reaction Ru(dmpd)* → Ru(CH3C(CH2)CC(CH2)CH3)* + H* on Ru(10-11), dmpd: 2,4-dimethylpentadienyl by rev-vdW-DF2 (remark: this method puts whole depositions too far uphill) => ΔE$_{rxn}$ (species adsorbed separately) -0.23 eV
reaction RhCp(CO)2* + O* → RhCp(CO)* + CO2* on Rh(111) by optB88-vdW//rev-vdW-DF2 (remark: this method puts whole depositions too far uphill) => ΔE$_{rxn}$ (species adsorbed separately) 0.39 eV
hydrogenated amorphous SiCN with 39 atomic percent hydrogen (simulated as Si$_{36}$N$_{22}$C$_{28}$H$_{54}$), reaction Si-H + HF → Si-F + H2 of one molecule with one Si-H bond, at one 1.49 Å bond picked for a low transition state, with the attacked Si bonded to 1 H, 2 N and 1 C, and the leaving H to 1 Si by r2SCAN+rVV10 (remark: this method missed its lab check on reaction energies; the glass is a bond-switching model) => reaction energy ΔE (from the isolated molecule and bare glass, byproduct released as gas, negative if favorable) -1.64 eV
BF$_{3}$* → BF$_{2}$* + F* on Ir(111) by r2SCAN+rVV10//rev-vdW-DF2 (remark: not checked against measurements) => ΔE$_{rxn}$ (species adsorbed separately) 0.73 eV
bare Mo(110) surface, reaction Cl* + H* → HCl (ligand's removal by adsorbed hydrogen; following HCl → Cl* + H*), 1.12 nm² cell by RPBE//r2SCAN+rVV10 (remark: not checked against measurements) => overall reaction energy, products separated 2.19 eV
H loss from adsorbed cyclopentadienyl to give cyclo[CCHCHCHCH]* and H* on Si-terminated Mo$_{3}$Si(110) by rev-vdW-DF2 (remark: not checked against measurements) => ΔE$_{rxn}$ (species adsorbed separately) 0.00 eV
RuSi(110) (CsCl type, Ru/Si-terminated): cyclo[CH(SiCl$_{3}$)CHCHCHCH]* → cyclo[CH(SiCl$_{2}$)CHCHCHCH]* + Cl* by rev-vdW-DF2 (remark: not checked against measurements) => ΔE$_{rxn}$ (species adsorbed separately) -0.78 eV
dried amorphous SiO2, with strained, exposed Si and 1.4 free OH per nm², reaction O-H* + Hf(NMe2)4 → O-Hf(NMe2)3* + HNMe2 (Hf(NMe2)4 = tetrakis(dimethylamido)hafnium) at a full inhibitor layer of butanethiol (bound by BuSH → C4H9S* + H*; 0.7 per nm²), 1.45 nm² cell by optB88-vdW//r2SCAN+rVV10 (remark: not checked against measurements; one patch of a glass that a learned potential made; the slab has a lower form) => reaction energy before product desorption, relative to the separated reactants -2.42 eV, reaction energy from the separated reactants to the separated products -1.73 eV
loss of one I atom from adsorbed SiICH₂CHCH₂ to the surface, forming SiCH₂CHCH₂* and I*, on Si-terminated CoSi₂(111) by RPBE//rev-vdW-DF2 (remark: not checked against measurements) => ΔE$_{rxn}$ (species adsorbed separately) -0.57 eV
CHNH$_{2}$* → CHNH* + H* on Pt(111) by r2SCAN+rVV10//rev-vdW-DF2 (remark: not checked against measurements) => ΔE$_{rxn}$ (species adsorbed separately) 0.15 eV
Co(NO)* → Co* + NO* step on aluminum/cobalt-terminated CoAl(110) by RPBE//rev-vdW-DF2 (remark: this method puts whole depositions too far uphill; may include the slab's own magnetism; the program warned about an electronic state) => ΔE$_{rxn}$ (species adsorbed separately) 0.12 eV
CHNH$_{2}$(ads) → NH$_{2}$(ads) + CH(ads) on Si-terminated t-MoSi$_{2}$(112) by r2SCAN+rVV10//rev-vdW-DF2 (remark: not checked against measurements; the surface itself rearranges) => ΔE$_{rxn}$ (species adsorbed separately) -1.57 eV
SiH$_{3}$OC(CH$_{3}$)(CHC(CH$_{3}$)(O))(ads) → SiH$_{2}$OC(CH$_{3}$)(CHC(CH$_{3}$)(O))(ads) + H(ads) on Cu(111) by optB88-vdW//rev-vdW-DF2 (remark: not checked against measurements; a lower, chelated state may have been missed) => ΔE$_{rxn}$ (species adsorbed separately) -0.58 eV
the reaction SiCl2N(CH3)2* → SiClN(CH3)2* + Cl* on Si-terminated NiSi2(111) by optB88-vdW//rev-vdW-DF2 (remark: not checked against measurements) => ΔE$_{rxn}$ (species adsorbed separately) -0.24 eV
(001)-(2×1) surface of Si, clean away from the reaction site, reaction CH3* + H* → CH4(g) (recombinative desorption) at facing atoms of two dimer rows (Si-CH3 and Si-H), 2.36 nm² cell by RPBE//r2SCAN+rVV10 (remark: not checked against measurements; a bare dimer is flat rather than buckled in some state; a state with two lone dangling bonds may have a lower, spin-polarized form) => overall reaction energy, products separated 0.91 eV, surface reaction energy excluding product desorption 1.31 eV, product desorption energy -0.40 eV
TiN(111) capped by 1 ML O in the next-layer N positions, with one in three O bearing H, reaction O-H* + HfCp2Me2 → O-Hf(C5H5)2Me* + CH4 (HfCp2Me2 = bis(cyclopentadienyl)dimethylhafnium), 0.93 nm² cell by RPBE//r2SCAN+rVV10 (remark: not checked against measurements) => reaction energy from the separated reactants to the separated products -0.31 eV
CH$_{3}$C(O)CHC(CH$_{2}$)O* → CH$_{3}$CCHC(CH$_{2}$)O* + O* on the Sc/Si-terminated ScSi(010) surface (lattice constants c < a < b) by r2SCAN+rVV10//rev-vdW-DF2 (remark: not checked against measurements; the program warned about an electronic state) => ΔE$_{rxn}$ (species adsorbed separately) 0.15 eV
CHCHCHCHCHCH* -> CHCHCHCHCHC* + H* on γ-TiAl(110) with Al termination by rev-vdW-DF2 (remark: not checked against measurements) => ΔE$_{rxn}$ (species adsorbed separately) -0.60 eV
the reaction star-C4* → CCC* + C* on Si-terminated IrSi(011) (axes b < a < c), star-C4: three bare carbon atoms around a fourth by RPBE//rev-vdW-DF2 (remark: not checked against measurements) => ΔE$_{rxn}$ (species adsorbed separately) 0.30 eV
Langmuir–Hinshelwood step TaCl$_{4}$(ad) + Al(CH$_{3}$CH(CH$_{2}$)CH$_{3}$)3Cl(ad) → Ta(CH$_{3}$CH(CH$_{2}$)CH$_{3}$)Cl$_{4}$(ad) + Al(CH$_{3}$CH(CH$_{2}$)CH$_{3}$)2Cl(ad) on Al-terminated Al$_{3}$Ta(110) by r2SCAN+rVV10//rev-vdW-DF2 (remark: this method puts whole depositions too far uphill; the program warned about an electronic state; a pose with a barely broken bond is lower) => ΔE$_{rxn}$ (species adsorbed separately) 0.30 eV
the reaction CH3OH* → CH3O* + H* on Ni/Si-terminated NiSi(111) by r2SCAN+rVV10//rev-vdW-DF2 (remark: not checked against measurements) => ΔE$_{rxn}$ (species adsorbed separately) -1.42 eV
amorphous ZrO2, reaction Zr-O + H2O → Zr-OH + H-O of one molecule with one Zr-O bond, at one 2.05 Å bond picked as typical, with the attacked Zr bonded to 7 O, and the leaving O to 3 Zr at angles of 98° and 140° to the bond by r2SCAN+rVV10 (remark: this method missed its lab check on reaction energies; a learned potential made the glass; other bonds change too; the search is unsure in glasses with a metal; the attacked bond doesn't fully break) => Δ$_{r}$E relative to the infinitely separated molecule and glass, negative if exoergic 0.10 eV
amorphous MgSiO$_{3}$ network, reaction Si-O + HF → Si-F + H-O of one molecule with one Si-O bond, at one 1.62 Å bond picked for a low product, with the attacked Si bonded to 4 O, and the leaving O to 1 Si and 2 Mg at angles of 91° and 170° to the bond by rev-vdW-DF2 on r2SCAN+rVV10 geometries (remark: the same calculation in r2SCAN+rVV10 missed its lab check on reaction energies; a learned potential made the glass; other bonds change too; the search is unsure in glasses with a metal; the molecule splits at another bond first) => Δ$_{r}$E relative to the infinitely separated molecule and glass, negative if exoergic -1.20 eV
bare W(110) surface, reaction Ru(tmm)(CO)3 → Ru(CO)3* + tmm* (Ru(tmm)(CO)3 = tricarbonyl(trimethylenemethane)ruthenium), 1.13 nm² cell by rev-vdW-DF2//r2SCAN+rVV10 (remark: not checked against measurements) => ΔE$_{rxn}$ (separated reactants → adsorbed products, surface annealed) -5.56 eV
amorphous Al$_{2}$O$_{3}$ with 7.2 OH/nm², reaction [C2H3O2]* + Mo(cht)(CO)3 → [C2H3O2]Mo(cht)(CO)2* + CO (Mo(cht)(CO)3 = tricarbonyl(cycloheptatriene)molybdenum) at a full inhibitor layer of acetic acid (bound by AcOH + OH* → C2H3O2* + H2O; 5.4 per nm²), 1.11 nm² cell by rev-vdW-DF2//r2SCAN+rVV10 (remark: not checked against measurements; one patch of a glass that a learned potential made; the reference layer relaxed to a lower form; the slab has a lower form) => reaction energy before product desorption, relative to the separated reactants 0.65 eV, reaction energy from the separated reactants to the separated products 0.88 eV
bond scission in CH$_{3}$CH$_{2}$CH$_{2}$CH* yielding CH$_{3}$CH$_{2}$CH$_{2}$C* + H* on Si-terminated TiSi(210) (axes chosen so that b < c < a) by r2SCAN+rVV10//rev-vdW-DF2 (remark: not checked against measurements) => ΔE$_{rxn}$ (species adsorbed separately) 0.39 eV
dissociation of adsorbed SiHCH$_{3}$ into adsorbed CH$_{3}$ and SiH on the Si-terminated NbSi$_{2}$(10$\bar{1}$2) surface by optB88-vdW//rev-vdW-DF2 (remark: not checked against measurements) => ΔE$_{rxn}$ (species adsorbed separately) -0.13 eV
the reaction TiH(CH3)Cl2* → Ti(CH3)Cl2* + H* on Al-terminated Al3Ti(110) by RPBE//rev-vdW-DF2 (remark: this method puts whole depositions too far uphill) => ΔE$_{rxn}$ (species adsorbed separately) 0.41 eV
amorphous MoO3 with 4.1 OH per nm² (a model of molybdenum's native oxide), reaction O-H* + RuO4 → O* and (RuO4·H)*, 1.46 nm² cell by optB88-vdW//r2SCAN+rVV10 (remark: not checked against measurements; one patch of a glass that a learned potential made) => reaction energy before product desorption, relative to the separated reactants 0.48 eV
hydrogen-covered germanium (001)-2×1 surface with its in-plane lattice parameter changed by +1.5%, reaction H* + H* → H2(g) (recombinative desorption; both atoms leave one Ge atom) with both atoms from the first of two neighbouring top atoms that aren't dimerised (GeH-H and GeH-H), 2.64 nm² cell by rev-vdW-DF2//r2SCAN+rVV10 (remark: not checked against measurements) => overall reaction energy, products separated 0.59 eV, surface reaction energy excluding product desorption 0.71 eV
reaction CH2C* → CH2* + C* on Si-terminated HfSi(210) (axes b < c < a) by optB88-vdW//rev-vdW-DF2 (remark: not checked against measurements; the surface itself rearranges) => ΔE$_{rxn}$ (species adsorbed separately) 0.76 eV
the reaction CH2CHCH* → CHCHCH* + H* on Si-terminated PtSi(011) (axes b < a < c) by r2SCAN+rVV10//rev-vdW-DF2 (remark: not checked against measurements) => ΔE$_{rxn}$ (species adsorbed separately) 0.21 eV